Computed values

* CSe2 (carbon diselenide) (Cmce), at 4.5 GPa: PET-OMAD-S+D3(BJ) (machine-learned potential) (remark: doubtful: it relaxed to a cell whose proportions differ from the given one's by over 8%) volume per atom 19.6 Å³/atom
* AuBiOTe (Cmme), at 4.5 GPa: PBEsol+D3(BJ) volume per atom 19.5 Å³/atom